Calculated properties

Q: What does DFT-HSE06 give for intermetallic Ti3TaMn2 (No. 123)?
A: The density of states within about 0.2 eV of the Fermi level is 0.561 states/eV per atom.

Task: estimate the DFT-r2SCAN result for intermetallic Nb3Ru (No. 71).
Answer: density of states within about 0.2 eV of the Fermi level 0.584 states/eV per atom and mean Fermi velocity 5.568 10⁵ m/s

Task: estimate the DFT-PBEsol result for intermetallic Ti4NbGa3 (100) (No. 140) (slab thickness = 10.1 Å).
Answer: density of states within about 0.2 eV of the Fermi level 1.114 states/eV per atom, spin polarisation near the Fermi level 0.82 % and largest spin moment on one atom 0.408 μB

Q: What does DFT-HSE06 give for intermetallic Ca3Ni2Sn4 (010) (No. 12) (slab thickness = 6.8 Å)?
A: The density of states within about 0.2 eV of the Fermi level is 0.355 states/eV per atom.

Q: What does DFT-HSE06 give for a (110)-oriented surface of Hf4VN4 (hafnium vanadium nitride) (No. 87) (slab thickness = 19.5 Å)?
A: The density of states within about 0.2 eV of the Fermi level is 0.261 states/eV per atom.

Task: estimate the DFT-PBEsol result for intermetallic La8PtAu2 (110) (No. 12) (slab thickness = 10.0 Å).
Answer: density of states within about 0.2 eV of the Fermi level 1.371 states/eV per atom

Q: What does WC give for intermetallic Sc4Ru2PdGa (11-20) (No. 166) (slab thickness = 11.4 Å)?
A: The density of states within about 0.2 eV of the Fermi level is 0.654 states/eV per atom.

Task: estimate the DFT-PBEsol result for intermetallic LaBi3 (100) (No. 139) (slab thickness = 4.7 Å).
Answer: density of states within about 0.2 eV of the Fermi level 0.655 states/eV per atom

Task: estimate the DFT-HSE06 result for a (10-10) film of Ti4Ir3 (about 13 Å thick) (remark: doubtful: the average over energy may be far from the value at the Fermi level itself, and can even change the other way).
Answer: density of states within about 0.2 eV of the Fermi level 0.389 states/eV per atom

Q: What does EV93 give for the (10-10) surface of TaWCo4 (P-3m1) (4.0 Å film)?
A: The density of states within about 0.2 eV of the Fermi level is 1.240 states/eV per atom, the spin polarisation near the Fermi level is -16.66 % and the largest spin moment on one atom is 1.128 μB.

Task: estimate the optB88-vdW result for a (001) film of BaIr4In6 (about 10 Å thick (on the ordered crystal's own axes)).
Answer: density of states within about 0.2 eV of the Fermi level 0.703 states/eV per atom

Task: estimate the DFT-r2SCAN result for intermetallic Y2Cu2Ga (100) (No. 71) (slab thickness = 8.2 Å).
Answer: density of states within about 0.2 eV of the Fermi level 0.829 states/eV per atom

Q: What does MS-B86bl give for YB2C (100) (No. 55) (slab thickness = 6.7 Å)?
A: The density of states within about 0.2 eV of the Fermi level is 0.152 states/eV per atom.

Q: What does DFT (LDA) give for a (001) film of intermetallic MgScNi (≈8-Å-thick layer with the outermost Mg substituted by Cd, indices in the ordered crystal's lattice basis)?
A: The density of states within about 0.2 eV of the Fermi level is 0.894 states/eV per atom.

Q: What does rev-vdW-DF2 give for In2Ga2N3As (No. 160)?
A: The density of states within about 0.2 eV of the Fermi level is 0.084 states/eV per atom.

Q: What does DFT-HSE06 give for In4GaTe4Se (No. 44)?
A: The density of states within about 0.2 eV of the Fermi level is 0.416 states/eV per atom.

Task: estimate the DFT-PBEsol result for the (311) surface of NbIr3 (Pm-3m) (3.5 Å film).
Answer: density of states within about 0.2 eV of the Fermi level 1.431 states/eV per atom

Task: estimate the HSEsol result for Nb4InC2Se (11-20) (No. 187) (slab thickness = 8.1 Å).
Answer: density of states within about 0.2 eV of the Fermi level 0.363 states/eV per atom

Task: estimate the DFT-r2SCAN result for intermetallic Hf5AlPb2 (101) (No. 140) (slab thickness = 12.3 Å).
Answer: density of states within about 0.2 eV of the Fermi level 0.849 states/eV per atom

Q: What does MS1 give for a (0001) film of intermetallic Sc3Rh2 (≈11 Å thick, Sc → Zr substitution at the outermost Sc sites)?
A: The density of states within about 0.2 eV of the Fermi level is 0.715 states/eV per atom.

Q: What does WC give for Sc2SeS (11-20) (No. 160) (slab thickness = 7.3 Å)?
A: The density of states within about 0.2 eV of the Fermi level is 0.705 states/eV per atom.

Task: estimate the DFT-r2SCAN result for a (100) film of intermetallic CoZnSn (thickness ≈ 10 Å, indices referred to the ordered cell).
Answer: density of states within about 0.2 eV of the Fermi level 0.602 states/eV per atom

Task: estimate the DFT-PBEsol result for a (10-10)-oriented surface of Sc3ZnGa3Ge2 (scandium zinc gallium germanide) (No. 189) (slab thickness = 17.6 Å).
Answer: density of states within about 0.2 eV of the Fermi level 0.458 states/eV per atom

Task: estimate the vdW-DF-cx result for intermetallic HfZr2Ag (No. 123).
Answer: density of states within about 0.2 eV of the Fermi level 0.778 states/eV per atom